Crystal & Symmetry & Case & Theory & Result \\
\hline
AgBiTi2O6 & #8 & gap: HSE06, wavelength: 1550, thickness: 500 & DFT (r2SCAN) & computed EP at the smallest direct gap 0.00 eV \\
Rb2BiH & Pnma & - & DFT (r2SCAN) & computed EP at the smallest direct gap 1.81 eV; computed absorption onset relative to the band gap 0.10 eV \\